DFT results

compound & case & method & remark & formation energy of a hydroxyl with two nearby trapped electrons at the most stable site in charge state -1 [eV] \\
\hline
hydrogen interstitial in a-InGaZnO4 & EF at CBM, ½H2 as reference state, 168-atom structure no. 7 & HISS & a learned potential made the glass; not checked against measurements; includes a lasting rearrangement of the glass & -0.53 \\